formula & symmetry & system & method & remark & result & observed \\
\hline
alpha-quartz SiO$_2$ & - & hydrogen in an interstitial position adjacent to hydrogen in an interstitial position, charge 0, C2 symmetry, local vibrational mode: the only one, mainly a stretch of H-H & HSE06 at r²SCAN's lattice & - & harmonic wavenumber 4516 cm-1 & - \\
hexagonal GaN & - & beryllium-on-gallium substitution, net spin 1 μB at charge 0 and 0 μB at charge -1 & r2SCAN meta-GGA & one charge would lose its carrier to a band; this level is far from its measurements; this method missed its lab check & transition level above valence band (0/-1) -0.06 eV; transition level below conduction band (0/-1) 2.42 eV & GaN (P63mc): defect level above the valence band 1.1 eV (for Be, acceptor, approximate, from broad PL band assuming conduction band to acceptor recombination, photoluminescence); GaN (wurtzite, P63mc): defect level above the valence band 0.09 eV (for Be, acceptor, Ga site) \\
SnCl(OH)$_2$⁺ + OH + 2e⁻ channel in electron ionization of gas-phase SnCl(OH)$_3$ & - & - & ωB97M-V//ωB97X-D3(BJ) & not checked against measurements & thermochemical threshold energy at 0 K 11.97 eV & - \\
adsorbed layer of ethylbenzene (PhEt) molecules on the (110) face of Mo & - & 1.75 nm² cell, PhEt: ethylbenzene & rev-vdW-DF2 & - & work function (0.6 per nm²) 4.28 eV; mean Bader charge per adsorbate (0.6 per nm²) -0.91 e; work function (1.1 per nm²) 3.90 eV; mean Bader charge per adsorbate (1.1 per nm²) -0.98 e; work function (1.7 per nm²) 3.58 eV; mean Bader charge per adsorbate (1.7 per nm²) -1.03 e & - \\
a-Al$_2$O$_3$ slab with 7.2 surface OH per nm² & - & reaction C6H5O* + H* → phenol at a full inhibitor layer of phenol (bound by phenol + OH* → C6H5O* + H2O; 3.6 per nm²), 1.11 nm² cell & HSE06-D3(BJ)//r²SCAN+rVV10 & r2SCAN+rVV10 missed its lab check on layers' densities and losses; one patch of a glass that a learned potential made; the slab has a lower form & activation barrier 0.59 eV; reaction energy (to the adsorbed products) 0.39 eV; reaction energy (to the separated products) 1.29 eV; desorption energy of the gaseous product 0.90 eV & - \\
amorphous InGaZnO4 (cooled at 3 K/ps) & - & Zn atom (neighbours O at 1.92, 2.13 and 2.14 Å; H at 1.64 Å; nearest metal In at 2.95 Å; 1.64 Å from the defect) at an O vacancy holding one H (charge +1; as H on metal; the missing O was bonded to 1 In, 1 Ga and 2 Zn; nearest metals Zn at 1.8 Å, In at 2.2 Å, Zn at 2.3 Å, Zn at 3.0 Å and Ga at 3.1 Å) & HSE06 on r²SCAN geometries & such values missed their lab check; a learned potential made the glass & quadrupole coupling C_Q of ⁶⁷Zn -31.1 MHz; field-gradient asymmetry η 0.18 & - \\
bare Cu(111) surface & - & reaction [C6H3N3]H* + RuO4 → [C6H3N3]ORuO2(OH)* at a full inhibitor layer of benzotriazole (bound by benzotriazole → C6H4N3* + ½ H2; 4.7 per nm²), 1.48 nm² cell & rev-vdW-DF2//r²SCAN+rVV10 & not checked against measurements; from a constrained structure, not a true saddle & transition-state energy (relative to the separated reactants) 0.18 eV & - \\
gaseous CHCl2I⁺ & - & doublet, cation of: dichloroiodomethane & ωB97X-D3(BJ) & - & zero-point energy 0.519 eV; lowest harmonic wavenumber 165 cm-1; highest harmonic wavenumber 3203 cm-1 & - \\
non-crystalline In–Ga–Zn oxide with [In]:[Ga]:[Zn] = 1:2:1 & - & O atom (neighbours Ga at 1.92 Å (which has 4 O), Zn at 1.99 Å (4 O), Ga at 2.06 Å (3 O), In at 2.39 Å (6 O); 3.6 Å from the defect) at an O vacancy (charge 0; the missing O was bonded to 3 Ga; nearest metals Ga at 1.6 Å, Ga at 1.8 Å, Ga at 2.4 Å, Zn at 2.7 Å and Ga at 3.5 Å) & r²SCAN with half a core hole & such values missed their lab check; a learned potential made the glass & shift of the onset of the O K-edge absorption (relative to the same atom without the defect) 0.16 eV; shift of the centroid of the O K-edge absorption (relative to the same atom without the defect) -0.29 eV & - \\
Al & Fm$\bar{3}$m, No. 225 & N interstitial at the (1/2)⟨110⟩ dislocation of 60° character, Burgers vector 1/2⟨110⟩, line along ⟨110⟩, glide plane (111), one defect per 8.5 Å of line & r²SCAN on PBEsol geometries & this method missed its lab check & binding energy to the dislocation (positive if they attract) 0.43 eV & - \\
process Ti(NH$_3$)Br$_4$(a) → Ti(HBr)(NH$_2$)Br$_3$(a) at the N/Ti-terminated TiN(100) surface & - & - & RPBE//rev-vdW-DF2 & further bonds break past the saddle & activation barrier from the adsorbed reactant 1.45 eV & - \\
the reaction CH3CHCH2* → CH2CHCH2* + H* on Al/Co-terminated CoAl(110) & - & - & harmonic transition-state theory on optB88-vdW//rev-vdW-DF2 & the same calculation in rev-vdW-DF2 missed its lab check on barriers & log10 of the forward rate constant in s⁻¹ (200 °C) 8.0; log10 of the forward rate constant in s⁻¹ (300 °C) 8.9; log10 of the forward rate constant in s⁻¹ (400 °C) 9.6; log10 of the backward rate constant in s⁻¹ (300 °C, per site at unit coverages) 5.9; log10 of the reaction probability per collision from the gas (300 °C) 0.0 & - \\